Formula & Space group & Method & Result \\
\hline
LiBaSb & P6_3/mmc & r2SCAN+rVV10 & density-of-states mass of the holes 0.612 mₑ; holes' distance to the next band at their edge 0.02 eV; contrast between the electrons' and the holes' directions 3.9; mean mass of the heavier carrier 0.43 mₑ \\
BiI2Br & Imm2 & r2SCAN & density-of-states mass of the holes 5.23 mₑ; holes' distance to the next band at their edge 0.35 eV; holes' least distance to the next band, among the states near their edge 0.10 eV \\